Computed values

near-interfacial V_O in an amorphous SiO2/InGaZnO4 bilayer, both layers amorphous, 5.6 Å from interface 2 in a-SiO2, coordinated by 2 Si by hybrid DFT (HSE06) (remark: one site in one model) → net spin moment (charge state +1) 1 μB, shortest distance across the vacancy, Si-Si (charge state +1) 2.75 Å, largest Hirshfeld spin of one atom, on Si (charge state +1) 0.34 μB
interstitial H atom in the vicinity of the a-Al2O3/a-InGa3Zn2O8 interface, on the a-InGa3Zn2O8 side, 4.0 Å from interface 1, bonds: 1 O at charge +1, 1 Ga and 1 Zn at charge -1 by hybrid DFT (HSE06) (remark: one site in one model) → net spin moment (charge state -1) 0.00 μB, length of the H atom's shortest bond, to Ga (charge state -1) 1.695 Å, intrinsic atomic orbital (IAO) charge of the H atom (charge state -1) -0.33 e
Ge vacancy near the interface of coherently strained Si0.75Ge0.25 on a Si(001) substrate, 3.4 angstroms inside the Si0.75Ge0.25 from interface 1, at a site with 2 Ge and 2 Si bonds by hybrid DFT (HSE06) (remark: one site in one model) → net spin moment (charge state +2) 0.00 μB, shortest distance across the vacancy, Ge-Ge (charge state +2) 3.75 Å
NO at an sulfur site in freestanding monolayer 2H-MoS2 by hybrid DFT (HSE06) (remark: the same atoms are lower as another defect; such sites, shapes and spins missed their lab check) → net spin moment (charge +1) 0.0 μB, net spin moment (charge 0) 1 μB, net spin moment (charge -1) 0.0 μB
Nb_Mo substitutional impurity in unsupported Janus monolayer MoSSe with 2H structure by hybrid DFT (HSE06) (remark: the spin is unsure; such sites, shapes and spins missed their lab check) → net spin moment (charge +1) 2 μB
one H atom on free-standing monolayer 1H-WS2 with one S vacancy in the upper face, where it lands from below by HSE06-D3(BJ) on r2SCAN+rVV10 geometries → net spin moment 1 μB, size of the largest atomic moment that opposes the main one (in its PAW sphere) 0.12 μB, size of the largest atomic moment (in its PAW sphere) 0.44 μB, theoretical gap between the filled and empty levels at Γ (in a periodic sheet of 80 atoms) 1.05 eV
O vacancy with added F near the amorphous Al2O3/amorphous InGaZn4O7 interface, at a depth of 0.1 Å in amorphous Al2O3 from interface 1 by hybrid DFT (HSE06) (remark: one site in one model) → net spin moment (charge state +1) 0.00 μB, length of the F atom's shortest bond, to Al (charge state +1) 1.854 Å, intrinsic atomic orbital (IAO) charge of the F atom (charge state +1) -0.58 e
a Si dangling bond (backed by two Si and one O) near the interface of Al2O3/SiO2 on Si(001), 0.6 Å into the Si from interface 1, the upper (001) face of Si against SiO2 by hybrid DFT (HSE06) (remark: one site in one model) → net spin moment (charge state -1) 0.00 μB, length of the Si atom's shortest bond, to O (charge state -1) 1.704 Å, intrinsic atomic orbital (IAO) charge of the Si atom (charge state -1) 0.20 e